First-principles data

orthorhombic Ti4PdCu (Cmmm, No. 65) | r2SCAN meta-GGA | elastic constant (C11) 189 GPa | elastic constant (C12) 130 GPa | elastic constant (C13) 104 GPa | elastic constant (C22) 173 GPa | elastic constant (C23) 130 GPa | elastic constant (C33) 187 GPa
orthorhombic RaCuCmSe3 (Cmcm, No. 63) | r2SCAN+rVV10 | formation energy -1.75 eV per atom
HfRhAu2 (Cmcm) | r2SCAN meta-GGA | reflectance (450 nm) 56 % | reflectance (550 nm) 56 % | reflectance (633 nm) 52 % | reflectance (650 nm) 52 %
trigonal KLaPuBr6 (P-31c, No. 163) | r2SCAN+rVV10 | energy above hull 70 meV/atom | cohesive energy 3.99 eV/atom | density 4.38 g/cm³ | formation energy with spin-orbit coupling -1.977 eV/atom